At the DD-r²SCAN level, interstitial Cu in zinc-blende SiGe (F-43m) (an ordered alloy, in its lowest form at each charge) (remark: not checked against measurements) shows a triply degenerate eigenvalue of the elastic dipole tensor (q = 0, > 0 for dilatation of the crystal) of 3.7 eV.
According to HSE, the vanadium interstitial in silicon (global-minimum configuration found for each charge state) (remark: the spin is unsure) has a one third of the trace of the isotropic elastic dipole tensor, Tr(P)/3, in the +1 charge state with the Fermi energy at the valence-band edge (positive if the defect expands the lattice) of 4.5 eV.
At the HSE level, Ag substituting for Mg (AgMg) in magnesium oxide (global-minimum configuration found for each charge state) (remark: the supercell may bias an open shell's anisotropy; not checked against measurements) shows a one third of the trace of the isotropic elastic dipole tensor, Tr(P)/3, in the +1 charge state with the Fermi energy at the valence-band edge (positive if the defect expands the lattice) of 5.9 eV.
At the RPBE level, Si substituting for Al (SiAl) in B2 nickel monoaluminide (remark: not checked against measurements) shows an isotropic elastic dipole (positive for lattice expansion) of -2.1 eV.
According to RPBE, Mn substituting for Al (MnAl) in CsCl-type ruthenium aluminide (remark: not checked against measurements) has an isotropic elastic dipole (positive for lattice expansion) of -1.0 eV.
According to GGA-PBEsol, Nb on Ni's site in Ni (Fm-3m) (remark: the same calculation in RPBE missed its lab check) has an isotropic elastic dipole (positive for lattice expansion) of 8.9 eV.
According to DD-r²SCAN, a P vacancy (VP) in indium phosphide (global-minimum configuration found for each charge state) has a one third of the trace of the isotropic elastic dipole tensor, Tr(P)/3, in the +3 charge state with the Fermi energy at the valence-band edge (positive if the defect expands the lattice) of 12.5 eV.
At the r²SCAN level, a Ga self-interstitial (Gaᵢ) in gallium phosphide (global-minimum configuration found for each charge state) (remark: not checked against measurements) shows a one third of the trace of the isotropic elastic dipole tensor, Tr(P)/3, in the +3 charge state with the Fermi energy at the valence-band edge (positive if the defect expands the lattice) of 13.5 eV.
At the r²SCAN level, the O interstitial (Oᵢ) in gold (in the lowest-energy configuration along its migration path) (remark: the same calculation in PBEsol missed its lab check) shows an isotropic elastic dipole (positive for lattice expansion) of 13.7 eV.
At the GGA-PBEsol level, Cr substituting for Ti (CrTi) in titanium nitride (remark: not checked against measurements) shows an isotropic elastic dipole (positive for lattice expansion) of -3.5 eV.
According to GGA-PBEsol, substitutional Sb (SbTa) in bcc tantalum (remark: this method missed its lab check) has an isotropic elastic dipole (positive for lattice expansion) of 3.6 eV.
According to GGA-PBEsol, the K interstitial (Kᵢ) in germanium (in the lowest-energy configuration along its migration path) (remark: the same calculation in r2SCAN missed its lab check) has a one third of the trace of the isotropic elastic dipole tensor, Tr(P)/3, in the +1 charge state with the Fermi energy at the valence-band edge (positive if the defect expands the lattice) of 13.2 eV.